Calculated properties

We ran DFT-r2SCAN on V_{Zn}^0 in ZnGa2S2Te2 in P1 (35-atom supercell, elemental reference states) and found that its formation energy is 2.41 eV.
We ran DFT-r2SCAN on a neutral Sr vacancy in SrTcO3 in Imma (30-atom cell, from the pure elements) and found that its formation energy is 4.58 eV.
We ran PET-OMat-S (machine-learned potential) on Al_{Ga}^0 (site 1 of 2) in gallium aluminum arsenide Ga4Al3As7 in P1 (42-atom supercell, elemental reference states) and found that its formation energy is -0.30 eV.
When Fe_{Ni}^0 in Mo-Fe-Rh-Ni compound MoFeRhNi in I-4m2 (36-atom supercell, elemental reference states) is calculated with DFT-r2SCAN (remark: doubtful), the formation energy is 0.54 eV.